Simulation summary

formula & space group & case & theory & remark & substitution energy [eV] \\
\hline
monoclinic AlGa2PAs2 & C2, monoclinic & Ge_Ga center (next to 3 As and 1 P), 1 in 12 & GGA-PBEsol & doubtful & 1.3 \\